Simulation summary

crystal & space group & system & method & remark & result \\
\hline
a-TiO$_2$ with a surface OH coverage of 4.1 per nm² & - & reaction O-H* + HfCl4 → O-HfCl3* + HCl at a full inhibitor layer of trimethoxy(propyl)silane (bound by Si(nPr)(OMe)3 + H* → SiC5H13O2* + CH4O; 2.0 per nm²), less one molecule per cell,, in-plane cell area 1.46 nm², pressure of the gas 10 Pa & transition-state theory on HSE06-D3(BJ)//r2SCAN+rVV10 & not checked against measurements; an unconfirmed saddle; one patch of a glass that a learned potential made; with estimated vibrations & log10 of the site-normalised net rate (s⁻¹) at 150 °C, parallel reactions not considered 2.4; log10 of the site-normalised net rate (s⁻¹) at 250 °C, parallel reactions not considered 4.0; log10 of the site-normalised net rate (s⁻¹) at 350 °C, parallel reactions not considered 4.1 \\
amorphous AlN & - & reaction Al-N + H2 → Al-H + H-N of one molecule with one Al-N bond, at one 2.06 Å bond picked as typical, with the attacked Al bonded to 4 N, and the leaving N to 5 Al at angles of 90°, 96°, 110° and 154° to the bond & rev-vdW-DF2 on r2SCAN+rVV10 geometries & the same calculation in r2SCAN+rVV10 missed its lab check on reaction energies; a learned potential made the glass; other bonds change too; the search is unsure in glasses with a metal; the molecule falls apart with no barrier; includes a lasting rearrangement of the glass & energy of reaction from the separated gas molecule and glass, negative when energetically favored 1.59 eV \\
SiMe3Cl adsorbed on bare Ge(100), with buckled dimers (p(2×2)) & - & associative (non-dissociative) adsorption at 0.78 nm⁻² & RPBE-D3//r2SCAN+rVV10 & the same calculation in r2SCAN+rVV10 missed its lab check & adsorbate binding energy E$_b$ (more negative = stronger binding) -0.41 eV \\
w-GaN:Sc with Sc at 33.3% of cation sites & - & (0001) film, biaxial strain ε = +3%, one quasi-random cation arrangement in a Ga$_{32}$Sc$_{16}$N$_{48}$ cell & r2SCAN+rVV10 & - & mean Born effective charge of Ga, ⊥ c 2.76 e; mean Z*$_∥$(Ga), parallel to c 2.85 e; mean Born effective charge of Sc, ⊥ c 3.01 e; mean Z*$_∥$(Sc), parallel to c 3.46 e; mean Born effective charge of N, ⊥ c -2.84 e; mean Z*$_∥$(N), parallel to c -3.06 e \\
single Mn dopant replacing a host atom 2.4 Å under the Al(111) surface & - & - & rev-vdW-DF2 & - & vertical position of Mn above the clean surface's outermost atoms -2.43 angstrom; off-centre displacement of the manganese atom 0.05 angstrom; Mn–Al nearest-neighbour distance 2.76 angstrom; partial charge on Mn from Bader analysis -0.39 e; change in the slab's magnetic moment 2.8 μB; largest host-lattice atomic displacement u$_{max}$ 0.08 angstrom \\
β-Ga2O3 & C2/m & Br on O's site, on the 4i site with 3 Ga neighbours at a mean 1.91 Å & DFT-r2SCAN & - & shortest Br–Ga bond length, q = +2 2.49 angstrom; off-centre displacement of the Br atom at charge +2 0.50 angstrom; shortest Br–Ga bond length, q = +1 2.44 angstrom; off-centre displacement of the Br atom at charge +1 0.44 angstrom \\
clean W(100) surface & - & one impact of a neutral 8 eV He atom, normal incidence, impact parameters 0.77 Å to top-layer W and 1.23 Å to W at depth 1.5 Å, slab at 0 K, depth measured from the topmost host atom, positive inward & r2SCAN molecular dynamics & one trajectory, not a mean & increase in potential energy at t = 93.2 fs 0.30 eV \\
gaseous Sn(hmds)2⁻ & - & doublet, anion of: bis(bis(trimethylsilyl)amido)tin & ωB97X-D3(BJ) & - & Hirshfeld charge q(Sn) 0.10 e; Hirshfeld charge on each bis(trimethylsilyl)amido ligand -0.55 e; integrated spin density on the Sn atom (Hirshfeld partitioning) 0.70; Hirshfeld spin population on each bis(trimethylsilyl)amido ligand 0.16 \\
the third intermediate in the aqueous cleavage of the Si-O bond of Si(OH)F2-OSiH3 (a cluster model of SiO2) by HO2⁻ (keeping its O-O bond) & - & 3 further explicit waters, etchant at 1 mol/L, associative path; at this point: adduct & B3LYP-D4/C-PCM & - & interatomic distance r(Si-O) for the bond to the departing group 1.994 angstrom \\
bare Cu(111) & - & reaction RuO4 → RuO3* + O* at a full inhibitor layer of 1,3-dimethylimidazol-2-ylidene (bound by IMe → C5H7N2* + ½ H2; 3.4 per nm²), less one molecule per cell,, 1.48 nm² cell, gas at 10 Pa & transition-state theory on r2SCAN+rVV10 & not checked against measurements; the inhibitors move aside, over an unknown barrier; with estimated vibrations & Arrhenius activation energy of the reaction from the adsorbed state at 250 °C 0.73 eV; base-10 logarithm of the Arrhenius A factor for reaction from the adsorbed precursor state in s⁻¹ at 250 °C 13.2; log10(k/s⁻¹) from the adsorbed state at 250 °C 6.1; log10(k_−1/s⁻¹) for the reverse step at 250 °C 9.6; log10 of the forward turnover frequency in s⁻¹ at 250 °C, neglecting the reverse reaction 4.2 \\
Al(N(CH3)2)2(EtCp) adsorbed on Al-terminated RuAl(100) & - & - & rev-vdW-DF2 & this method missed its lab check & adsorption energy ΔE$_{ads}$ (exothermic negative) -3.29 eV; formation energy referenced to solid Al and gas-phase CH$_4$, NH$_3$ and H$_2$ 7.03 eV \\
solid Au(C11H20N2)(Me) (C11H20N2 has SMILES CC(C)(C)n1[c-][n+](C(C)(C)C)cc1) & - & crystalline molecular solid, P21/c symmetry, primitive-cell Z = 8 & rev-vdW-DF2 & this method missed its lab check on differences between like compounds; this functional's sublimation energies depend on the pseudopotentials & static sublimation energy without vibrational contributions 117.3 kJ/mol; subl. enthalpy (298 K, ΔE$_{static}$ − 2RT approximation) 112.4 kJ/mol; energy required to separate the crystal into isolated molecules frozen at their crystal geometry 120.5 kJ/mol; negative of the monomer deformation energy in the crystal (−E$_{def}$) -3.1 kJ/mol \\
zirconium-alloyed rutile TiO$_2$ containing 1 Zr in place of Ti per 8 formula units & - & (110)-oriented film, pseudomorphic on RuO$_2$, C2 symmetry, axes of the ideal rutile cell with a ≤ b & DFT (LDA) & not checked against measurements; functionals give different space groups; for one orientation of the dopants; undoped rutile TiO2 comes out much too soft; includes local shifts around the defects & mean polar displacement Δ_Ti along a 0.013 angstrom; average polar displacement of Ti along b 0.013 angstrom; mean polar displacement Δ_Ti along c 0.000 angstrom \\
the gas-phase addition MoO2Br2 + NH3 → Mo(NH2O)(OH)Br2 & - & - & ωB97X-D3(BJ) & - & Δ$_r$S(298 K, 1 bar) -129.3 J/(mol K); zero-point energy difference (products minus reactants) 11.9 kJ/mol \\
elementary step WOI$_4$* + * → WI$_4$* + O* on tetragonal WSi$_2$(112) with Si termination & - & - & r2SCAN+rVV10//rev-vdW-DF2 & this method puts whole depositions too far uphill; the surface itself rearranges & surface reaction energy ΔE, each adsorbate in its own cell -0.16 eV \\
alpha-quartz SiO$_2$ & - & P-on-O substitution, M$_{tot}$ = 2 μ_B at q = +1, M$_{tot}$ = 1 μ_B at q = 0 & DD-r2SCAN & the spin is unsure & ΔQ (+1/0) 2.93 amu^½ Å; maximum ionic displacement between the +1 and 0 charge states 0.25 angstrom \\